Simulation summary

vdW-DF3-opt2 predicts that Cs2Mg2PAs in P4mm, no. 99 (remark: doubtful: it includes the strain energy of another functional's geometry) has a formation energy of -0.72 eV per atom.
LDA predicts that La2TlO4F in C2/m, no. 12 (remark: doubtful: it includes the strain energy of another functional's geometry) has a formation energy of -2.99 eV per atom.
LDA predicts that Zr4AlAsN2 in P-6m2, no. 187 (remark: doubtful: it includes the strain energy of another functional's geometry) has a formation energy of -1.59 eV per atom.
MACE-MPA-0 (machine-learned potential) predicts that ErGeS in P4/nmm, no. 129 has a formation energy of -1.32 eV per atom.
MS1 gives CsRbS in F-43m, no. 216 a formation energy of -1.11 eV per atom.
HSE06 predicts that LaYNb2O8 in I-4 has a formation energy of -3.27 eV per atom.
SCAN gives ScCu4Al in F-43m (remark: doubtful: it includes the strain energy of another functional's geometry) a formation energy of -0.36 eV per atom.
r²SCAN predicts that AgCr2BiCl8 in I422, no. 97 (remark: not the ground state) has a formation energy of -1.14 eV per atom.